First-principles data

## Ca2SiCO6 [R32]
PBE0 results
calculated largest Eg near the Fermi energy: 6.322 eV
calculated gap between the highest occupied and lowest unoccupied levels: 6.322 eV